First-principles data

r2SCAN+rVV10 gives the Cs2MnF2Cl4 (100) surface [I4/mmm, tetragonal] (13.8 Å film) (remark: doubtful: it includes the strain energy of another functional's geometry) a surface energy of 0.2 J/m2.
PET-MAD-S 1.6 (machine-learned potential) gives Cu2GeSSe2 [Imm2, orthorhombic] a cell volume per atom of 20 Å3/atom.
PBEsol predicts that the SrTlO2Br (010) surface [P2_1/m, monoclinic] (4.4 Å film) has a surface energy of 0.4 J/m2.
r2SCAN predicts that the CrAsTe (001) surface [P2_13, cubic] (6.3 Å film) has a valence band maximum below the vacuum level of 4.8 eV.
r2SCAN gives a (110) film of TiVO4 (about 14 Å thick ({112} on the underlying tetragonal axes), with Se for the outermost O) (remark: doubtful: the cell isn't fully relaxed) a net magnetization of 0.2 μB/atom.
PBEsol predicts that neutral Va_{C} (site 1 of 4) in Ti5V3C4 [Cm, monoclinic] (36-atom cell, from the pure elements) has a defect formation energy of 2.6 eV.
SevenNet-0 (machine-learned potential) predicts that Mg2SnGeO6 [C2/m, monoclinic] (remark: doubtful: the cell and its end members may not have kept one structure) has a mixing energy relative to MgGeO3 and MgSnO3 in the Cmcm structure of 6.516 meV atom⁻¹.
r2SCAN gives Mo_{Mn} in MnIr3 [P-6m2, hexagonal] (1 in 9) a lattice parameter a of 2.698 Å, a lattice parameter c of 8.558 Å, an average bond length at the dopant site (12 nearest neighbors) of 2.651 Å and an atomic volume change ΔΩ/Ω_0 of 0.966 %.
PBEsol gives Nb3V3CoRh [R3] a bulk modulus B of 219 GPa.
LDA predicts that the (10-10) surface of La2Sc [R32] (3.6 Å film) has a work function φ of 2.9 eV.
PBEsol predicts that the Zr4Al (110) surface [I4/m, tetragonal] (5.0 Å film) has an electronic density of states near the Fermi level (within about 0.2 eV) of 1.399 states/eV per atom.
vdW-DF2 predicts that a two-dimensional crystal of ScInS3 [P2_1/m, monoclinic] (2 layers) has an EA of 4.9 eV.